Simulation summary

Q: What does DFT-r2SCAN give for W on the Hf site neighboring C on the O site (W_Hf–C_O) in ordered Hf0.5Zr0.5O2 [Pc] (polar orthorhombic phase, Hf and Zr in alternate (001) planes, charge 0, at a 3-fold site of O, C1 symmetry, local vibrational mode: the only one, mainly a stretch of W-C) (remark: its lab check passed, but had no case like this)?
A: The harmonic vibrational frequency shift on substituting ¹³C for the defect's ¹²C is -39.2 cm^-1.

Q: What does DFT-r2SCAN give for an interstitial H atom neighboring Hf on the Ge site (H_i–Hf_Ge) in hexagonal GeO2 (charge +1, C1 symmetry, local vibrational mode: the 2nd highest of 3, a bend or wag of H across its bond to O)?
A: The harmonic isotopic shift on replacing ¹⁶O with ¹⁸O at a site 1.01 Å from the defect's H is -4.5 cm^-1.

Task: estimate the DFT-r2SCAN result for B on Mg's site next to B on Mg's site in MgO [Fm-3m] (charge +2, Ci symmetry, local vibrational mode: the highest of 8, shared by the defect's B and B) (remark: its lab check passed, but had no case like this).
Answer: harmonic isotope shift for ¹¹B → ¹⁰B at both B atoms of the defect 43.3 cm^-1

Q: What does DFT-r2SCAN give for Si on the Ga site neighboring Fe on the Ga site (Si_Ga–Fe_Ga) in wurtzite GaN [P6_3mc] (charge 0, C1 symmetry, local vibrational mode: the 7th highest of 8, in a phonon gap) (remark: its lab check passed, but had no case like this)?
A: The ²⁸Si→³⁰Si isotope shift of the harmonic frequency for the defect's Si atom is -5.8 cm^-1.